Relaxed structures from a DFT study of Hf on La's site next to a vacancy of O in La2O3 (P-3m1); on the O site with 4 La at a mean 2.39 Å

They can include metastable forms, forms that only their symmetry keeps from distorting, and reference structures, such as a clean host or a free molecule. Many lattices were held, and may come from another functional. Learned potentials proposed many of the starting structures, and made any amorphous part.

A supercell with the defect (1 Hf, 47 La and 71 O atoms, charge -3, net moment 2 μB), relaxed in HSE06:
119
Lattice="0 13.6321 0 11.8057 -6.816 0 0 -6.816 -12.254" pbc="T T T"
O 5.916 -10.206 -12.246
O 5.898 -3.389 -12.242
O 0.003 6.707 -12.207
La 7.884 -4.486 -10.753
La 3.926 2.327 -10.751
La 5.929 -7.94 -10.734
La 9.937 -7.904 -10.689
La 0.003 -4.593 -10.737
La 3.921 -4.538 -10.734
La 9.851 -1.215 -10.744
La 1.871 -1.091 -10.689
La 5.882 -1.124 -10.733
La 7.891 2.278 -10.734
La 1.959 5.601 -10.744
O 9.988 -5.517 -10.488
O 1.82 1.299 -10.5
Hf 0.002 2.193 -10.288
O 0.003 4.237 -10.261
O 7.884 -9.081 -10.088
O 1.974 -5.704 -10.098
O 5.905 -5.669 -10.105
O 0.001 -2.374 -10.059
O 3.926 -2.265 -10.089
O 7.844 -2.245 -10.058
O 5.907 1.148 -10.105
O 9.838 1.112 -10.096
O 3.968 4.569 -10.062
O 5.873 -7.954 -8.293
O 9.752 -7.94 -8.265
O 3.937 -4.551 -8.296
O 7.903 -4.613 -8.339
O 0.004 -4.544 -8.297
O 2.058 -1.126 -8.267
O 5.937 -1.137 -8.293
O 9.917 -1.126 -8.31
O 3.909 2.201 -8.339
O 7.875 2.266 -8.294
O 1.896 5.689 -8.313
La 5.934 -5.684 -7.66
La 9.994 -5.631 -7.662
La 7.956 -2.325 -7.663
La 0.002 -2.184 -7.674
La 5.879 1.131 -7.659
La 9.861 1.132 -7.651
La 1.818 1.183 -7.658
La 0.003 4.399 -7.652
La 3.856 4.49 -7.663
La 1.951 7.947 -7.651
La 3.976 -2.269 -7.647
La 7.835 4.549 -7.647
O 5.975 -3.446 -6.16
O 5.832 3.372 -6.159
O 7.721 -6.854 -6.065
O 1.986 -3.418 -6.09
O 9.779 -3.363 -6.115
O 0.006 -0.109 -6.088
O 4.087 -0.043 -6.064
O 7.952 0.008 -6.087
O 9.83 3.399 -6.09
O 2.034 3.451 -6.115
O 3.857 6.823 -6.086
O 0.006 6.936 -6.034
La 9.852 -7.971 -4.627
La 3.899 -4.562 -4.587
La 7.855 -4.544 -4.637
La 1.962 -1.154 -4.628
La 5.914 -1.121 -4.618
La 9.838 -1.114 -4.596
La 0.004 2.274 -4.639
La 3.956 2.275 -4.635
La 7.912 2.253 -4.587
La 1.972 5.705 -4.594
La 5.896 5.695 -4.617
La 0.003 9.071 -4.571
O 9.832 -5.672 -4.008
O 3.952 -2.29 -3.976
O 1.981 1.144 -4.007
O 0.003 4.536 -3.97
O 7.859 4.527 -3.98
O 7.88 -2.277 -3.945
O 5.932 1.149 -3.945
O 9.853 1.149 -3.876
O 3.93 4.541 -3.943
O 1.958 7.967 -3.873
O 5.878 7.965 -3.945
O 0.004 11.333 -3.919
O 7.869 -4.548 -2.183
O 1.952 -1.099 -2.232
O 5.936 -1.112 -2.186
O 9.822 -1.124 -2.168
O 0.004 2.211 -2.162
O 7.885 2.25 -2.153
O 3.943 2.271 -2.181
O 1.986 5.695 -2.165
O 5.875 5.704 -2.185
O 9.86 5.716 -2.232
O 3.926 9.066 -2.15
O 0.001 9.076 -2.053
La 9.821 -5.684 -1.542
La 3.925 -2.256 -1.53
La 7.881 -2.264 -1.513
La 1.992 1.132 -1.542
La 5.92 1.136 -1.515
La 0.002 4.534 -1.507
La 3.929 4.555 -1.511
La 7.887 4.56 -1.531
La 5.892 7.953 -1.515
La 0.005 11.358 -1.46
La 9.845 1.132 -1.401
La 1.966 7.952 -1.399
O 11.802 -0.35 -0.059
O 9.584 3.661 -0.113
O 2.219 10.478 -0.12
O 9.837 -3.446 -0.017
O 3.936 0.005 -0.025
O 7.851 0 -0.015
O 1.972 3.374 -0.013
O 3.961 6.817 -0.015
O 7.878 6.821 -0.023

A supercell with the defect (1 Hf, 47 La and 71 O atoms, charge -3), relaxed in HSE06:
119
Lattice="0 13.6321 0 11.8057 -6.816 0 0 -6.816 -12.254" pbc="T T T"
O 4.324 -6.814 -12.166
O 7.919 -6.816 -12.227
O 0.006 -0.005 -12.229
O 3.93 -0.006 -12.228
O 7.822 -0.001 -12.227
O 11.417 0.003 -12.166
O 1.968 3.23 -12.169
O 1.968 -3.038 -12.125
La 1.968 5.688 -10.897
La 11.792 -11.373 -10.792
La 5.928 -7.926 -10.752
La 3.949 -4.558 -10.793
La 9.813 -1.11 -10.753
La 9.867 -7.932 -10.712
La 7.885 -4.551 -10.74
La 1.968 -1.154 -10.669
La 5.874 -1.116 -10.712
La 0.039 2.283 -10.742
La 3.897 2.283 -10.742
La 7.856 2.265 -10.74
O 1.968 -5.694 -10.201
O 7.93 -9.105 -10.094
O 9.845 -5.671 -10.075
O 7.811 -2.289 -10.094
O 5.896 1.145 -10.075
O 0.021 4.56 -10.143
O 3.915 4.559 -10.143
O 11.782 -9.1 -10.013
O 5.946 -5.638 -10.043
O 3.959 -2.284 -10.013
O 1.968 1.144 -10.016
O 9.795 1.178 -10.043
O 1.968 5.687 -8.375
O 5.913 -7.945 -8.313
O 9.847 -7.936 -8.276
O -0.001 -4.582 -8.34
O 3.936 -4.583 -8.34
O 7.882 -4.527 -8.301
O 5.894 -1.12 -8.276
O 9.828 -1.129 -8.313
O 0 2.299 -8.297
O 3.936 2.298 -8.297
O 7.859 2.288 -8.301
O 1.968 -1.143 -8.171
La 5.922 -5.671 -7.651
La 9.818 1.145 -7.651
La 0.023 4.569 -7.675
La 3.913 4.568 -7.674
La 1.968 7.945 -7.694
La 11.798 -9.135 -7.613
La 9.838 -5.66 -7.629
La 3.943 -2.319 -7.613
La 7.87 -2.262 -7.636
La 1.968 1.176 -7.586
La 5.903 1.156 -7.629
La 7.872 4.554 -7.636
O 7.864 -6.777 -6.158
O 1.968 -3.645 -6.212
O 5.864 -3.433 -6.17
O 9.772 -3.367 -6.169
O 7.877 0.04 -6.157
O 5.969 3.448 -6.169
O 9.877 3.383 -6.171
O 1.968 3.493 -6.196
O 11.721 -6.754 -6.108
O 4.021 0.062 -6.108
O 0.018 6.737 -6.121
O 3.917 6.737 -6.121
La 9.928 -7.894 -4.575
La 3.897 -4.559 -4.597
La 7.847 -4.53 -4.603
La 9.858 -1.174 -4.603
La 5.813 -1.078 -4.575
La 1.968 -0.929 -4.596
La 0.035 2.178 -4.601
La 3.901 2.178 -4.601
La 7.894 2.286 -4.603
La 1.968 5.638 -4.618
La 5.883 5.642 -4.603
La 0.039 9.073 -4.598
O 9.796 -5.607 -3.961
O 3.903 -2.336 -3.974
O 7.863 -2.261 -3.974
O 9.849 1.117 -3.961
O 5.945 1.209 -3.96
O 7.878 4.555 -3.975
O 5.892 7.933 -3.96
O 0.033 11.296 -3.974
O 0.002 4.47 -3.931
O 3.933 4.47 -3.931
O 1.968 7.92 -3.931
O 7.881 -4.553 -2.158
O 5.988 -1.158 -2.188
O 9.867 -1.146 -2.167
O 7.86 2.264 -2.158
O 1.968 5.699 -2.205
O 5.874 5.67 -2.167
O 9.753 5.658 -2.188
O 0.346 2.21 -2.074
O 3.589 2.21 -2.073
O 11.799 2.28 -2.15
O 3.943 9.096 -2.149
Hf 1.968 0.971 -1.956
La 3.99 -2.207 -1.554
La 11.752 4.61 -1.554
La 9.953 -5.706 -1.544
La 7.908 -2.29 -1.531
La 5.789 1.11 -1.543
La 9.828 1.134 -1.522
La 0.069 4.525 -1.495
La 3.866 4.525 -1.495
La 7.833 4.526 -1.531
La 5.913 7.95 -1.522
La 1.968 7.968 -1.497
O 1.968 -0.982 -1.357
O 9.958 -3.46 -0.059
O 5.783 3.357 -0.058
O 5.941 -3.394 -0.022
O 9.799 3.422 -0.023
